{"formula": "CuNb2Sb3", "sg": "P-4m2", "xc": "HSE", "calculated bandgap [eV]": 0.00}
{"formula": "monoclinic Ba2GeBi2(010) slab", "sg": "C2/m", "case": "9.2 Å slab", "xc": "sX-LDA", "remark": "doubtful: the gap is so narrow that the bands may be crossed or inverted", "calculated bandgap [eV]": 0.10}
{"formula": "tetragonal Ba2GeO4", "sg": "I4/mmm", "xc": "HSE", "calculated bandgap [eV]": 4.21}
{"formula": "trigonal RhCoCu2Al6(11-20) slab", "sg": "P3m1", "case": "6.1 Å slab", "xc": "HSE03", "calculated bandgap [eV]": 0.00}